Calculated properties

Al$_6$Sn (C2/m) by PBEsol => density 3.723 g/cm³, mean distance to the nearest neighbour 2.847 Å, lattice constant a 9.401 Å, lattice constant b 2.969 Å, lattice constant c 9.002 Å, β of the conventional cell 95.04 °
orthorhombic Nd2Cr2GeS8 (Cmc21, orthorhombic) by PBE (remark: 4f levels left out) => calculated gap between filled and empty bands at the mesh's k-points, which can be wider than the band gap (0 if under 0.1 eV) 0.00 eV
Ge2SeS (Pmc21), +2.4% biaxial strain in the (001) plane by rev-vdW-DF2 => volume 23 Å³/atom
CdCrTe$_2$ (R3m) by LDA => density of states within about 0.2 eV of the Fermi level 0.501 states/eV per atom, mean Fermi velocity 3.512 10⁵ m/s, spin polarisation near the Fermi level 100 %, largest spin moment on one atom 3.559 μB
AlAs$_3$Ga$_2$ (P3m1) by LDA (VWN) => hole mass (harmonic mean over directions) 0.105 m_e
L21 AlFe$_2$V, -1.5% uniaxial strain along [001] by r²SCAN => energy relative to the unstrained cell 3.318 meV/atom, uniaxial stress, positive in tension -6.334 GPa
InKSn (F-43m) by PBE+D3(BJ) (remark: without LO-TO splitting) => highest zone-center phonon 166 cm-1
Mo$_2$SeTe$_3$ (P3m1) by LDA => volume 23 Å³/atom